Within SevenNet-l3i5 (machine-learned potential), In3GaSb4 (P-43m) is found to have a ΔEf of -0.12 eV/atom.

orthorhombic ordered Zr0.5Ti0.5Si2 (Amm2) was studied in DFT-PBE (remark: doubtful: it includes the strain energy of another functional's geometry), where its ΔEf equals -0.61 eV/atom.

Within DFT-PBEsol, Li2ScAg2 (C2/m) is found to have a ΔEf of -0.16 eV/atom.

Within DFT (LDA), Sr6PbSnO2 (P4/mmm) is found to have a ΔEf of -1.69 eV/atom.

NbWTe4 (Pmn21) was studied in DFT (LDA) (remark: doubtful: it includes the strain energy of another functional's geometry), where its ΔEf equals -0.29 eV/atom.

monoclinic Cd2ZnMg4O7 (Cm) was studied in DFT-PBE, where its ΔEf equals -1.94 eV/atom.

Within PET-MAD-S 1.6 (machine-learned potential), trigonal Al2CaSi2 (P-3m1) is found to have a ΔEf of -0.35 eV/atom.

InGa4As4P (I-4) was studied in PET-OMat-S+D3(BJ) (machine-learned potential), where its ΔEf equals -0.28 eV/atom.

Within DFT-r2SCAN, trigonal CdZn4MgO6 (P3m1) (remark: doubtful: it includes the strain energy of another functional's geometry) is found to have a ΔEf of -1.73 eV/atom.

Within DFT-PBE, monoclinic WHfO4 (Pc) (remark: doubtful: it includes the strain energy of another functional's geometry) is found to have a ΔEf of -2.46 eV/atom.

When BiOBr (P4/nmm) is measured, the formation enthalpy is -297 kJ/mol. matlockite-type BiOBr was studied in r2SCAN+D3(BJ), where its ΔEf equals -1.37 eV/atom.

rhombohedral Ti3YO6 (R3) was studied in SevenNet-l3i5 (machine-learned potential), where its ΔEf equals -3.00 eV/atom.

Within DFT-PBE, tetragonal TiYSi (P4/nmm) is found to have a ΔEf of -0.68 eV/atom.

Within DFT (LDA), rhombohedral GeSb2Se4 (R3m) (remark: doubtful: it includes the strain energy of another functional's geometry) is found to have a ΔEf of -0.21 eV/atom.

In the lab, ZrSiO4 (phase not stated) shows a formation enthalpy of -2036 kJ/mol (298 K). reidite (ZrSiO4) was studied in PBE+rVV10L (remark: doubtful: it includes the strain energy of another functional's geometry), where its ΔEf equals -3.16 eV/atom.

In the lab, InP (F-43m) shows a formation enthalpy of -88.7 kJ/mol (298 K). Within PET-OMat-S (machine-learned potential), hexagonal InP (P6_3/mmc) is found to have a ΔEf of 0.07 eV/atom.

CoNiSi (Pnma) was studied in DFT-PBEsol, where its ΔEf equals -0.55 eV/atom.

monoclinic NiCoGeSi (P2_1) was studied in DFT-PBEsol (remark: doubtful: it includes the strain energy of another functional's geometry), where its ΔEf equals -0.42 eV/atom.

HfTi3 (P63/mmc) was studied in DFT-PBEsol, where its ΔEf equals 0.02 eV/atom.

orthorhombic Cs4HFI2 (Cmmm) was studied in BLYP, where its ΔEf equals -1.72 eV/atom.

A sheet of NbMoSe4 (Pmma) (1 layer) was studied in PET-MAD-S 1.6 (machine-learned potential) (remark: doubtful: it includes the strain energy of another functional's geometry), where its ΔEf equals -0.85 eV/atom.

Within DFT (LDA), orthorhombic NbTiGe4 (F222) (remark: doubtful: it includes the strain energy of another functional's geometry) is found to have a ΔEf of -0.48 eV/atom.

In experiments on PdSi (Pnma), the formation enthalpy is -57.7 kJ/mol (298 K). MnP-type PdSi (Pnma) was studied in DFT-PBE (remark: doubtful: it includes the strain energy of another functional's geometry), where its ΔEf equals -0.49 eV/atom.

Within DFT (LDA), trigonal VBGe2 (P3m1) (remark: doubtful: it includes the strain energy of another functional's geometry) is found to have a ΔEf of 0.35 eV/atom.